First-principles data

## CaZnHf2O6 (Imm2, no. 44)
MACE-MPA-0 (machine-learned potential) results
cell volume per atom: 12 Å³/atom

## Cs2Hg3Sn2S8 (P-1)
r2SCAN results
cell volume per atom: 30 Å³/atom